W2Ga3 (P-1) by r2SCAN-L => volume 15.3 Å³ per atom
In3Al3P2As4 (P3m1) by AM05 => volume 25.0 Å³ per atom